Calculated properties

compound & case & functional & remark & result \\
\hline
CO_ad → C$_{ad}$ + O_ad on the (100) surface of Rh & - & optB88-vdW//rev-vdW-DF2 & the same calculation in rev-vdW-DF2 missed its lab check & barrier height from the adsorbed reactant to the transition state 2.13 eV; transition-state energy relative to the gas-phase reactant 0.07 eV \\
reaction N2H4* → 2 NH2* on Ir(111) precovered with 2.5 Me-amd per nm² & 1.61 nm² cell, Me-amd: N,N'-dimethylacetamidinate & r²SCAN+rVV10//rev-vdW-DF2 & the same calculation in rev-vdW-DF2 missed its lab check on clean surfaces' barriers & barrier height from the adsorbed reactant to the transition state 0.37 eV; transition-state energy relative to the separately adsorbed products 1.43 eV \\